Simulation summary

With r²SCAN + T-matrix and Boltzmann transport, we obtain for Au_Ga in zinc indium gallium oxide (ZnInGaO4) (R3m, #160) (ordered structure, neutral charge state, defect concentration 1×10²⁰ cm⁻³) (remark: this method missed its lab check; the real, disordered material conducts heat much less well) a mean phonon-defect scattering rate (1 THz) of 1.1 ns⁻¹ and a mean phonon-defect scattering rate (1.5 THz) of 50 ns⁻¹.